Formula  System  Method  Intrinsic atomic orbital (IAO) charge of the citrato ligand [e]  Mean IAO fragment charge per aquo ligand [e]  Charge of the most positive hydrogen atom in the intrinsic atomic orbital basis [e]
[Ba(C₆H₅O₇)(H₂O)₅]− in water  distorted dodecahedral, singlet, ligand bound by 1 alcohol OH and 2 carboxyl O, protonated at coordinated alcohol O; ligand, in any protonation state: citrate  ωB97M-V/SMD//B3LYP-D4 with no outer waters  -2.85  0.01  0.424